First-principles data

rhombohedral Ta₅CN₄ [R-3m, No. 166]
functional: r²SCAN
formation energy: -0.94 eV/atom